Calculated properties

Calculations on Tl2(C3H6)(B12H12) (space group R3) with r²SCAN+rVV10 yield a magnetic moment of 0.00 μB per atom.

Calculations on GaAuMg (space group P6̄2m) with DFT-PBEsol yield a formation energy of -0.46 eV per atom.

Calculations on Re₂NaO₆ (space group Fm3̄m) with DFT-r2SCAN yield a volume of 12.1 Å³ per atom.

With r²SCAN+rVV10, we obtain for HCl (space group P6₃/m) a calculated band gap of 6.25 eV.